According to GGA-PBEsol, GaAl₃BP₅ (R3m, No. 160) has a formation enthalpy of -0.36 eV atom⁻¹.
At the GGA-PBEsol level, TiNiIrSn (I4̄m2, No. 119) shows a formation enthalpy of -0.50 eV atom⁻¹.
At the r²SCAN level, AgCu₂SbTe₄ (I4̄2m, No. 121) shows a formation enthalpy of -0.08 eV atom⁻¹.
At the optB86b-vdW level, AgRhPt₂Al₄ (P4mm, No. 99) (remark: doubtful: it includes the strain energy of another functional's geometry) shows a formation enthalpy of -0.74 eV atom⁻¹.
According to MACE-MPA-0+D3(BJ) (machine-learned potential), RbIrTe₂ (P6₃/mmc, No. 194) has a formation enthalpy of -0.47 eV atom⁻¹.
At the TPSS level, W₂VMo (Fm3̄m, No. 225) shows a formation enthalpy of -0.08 eV atom⁻¹.
According to BEEF-vdW, TiPt₂Ag (I4/mmm, No. 139) (remark: doubtful: it includes the strain energy of another functional's geometry) has a formation enthalpy of -0.54 eV atom⁻¹.
At the HSE level, cupric sulfide (CuS) (F4̄3m, No. 216) (remark: doubtful: it relaxed to a cell whose proportions differ from the given one's by over 8%) shows a formation enthalpy of -0.08 eV atom⁻¹. As measured, CuS (covellite, P63/mmc) has a formation enthalpy of -53.1 kJ/mol (298.15 K).
According to RPA@r2SCAN, GaAl₅N₆ (P31m, No. 157) has a formation enthalpy of -1.45 eV atom⁻¹.
According to vdW-DF-cx, ordered Ba₀.₅Ca₀.₅Zn₀.₅Cd₀.₅ (F4̄3m, No. 216) has a formation enthalpy of -0.25 eV atom⁻¹.
At the HSE level, ordered Sn₀.₁₂₅Ge₀.₁₂₅Si₀.₇₅ (P3m1, No. 156) shows a formation enthalpy of 0.10 eV atom⁻¹.
At the HSE level, bismuth scandium oxide (BiScO₃) (R3c, No. 161) shows a formation enthalpy of -2.40 eV atom⁻¹.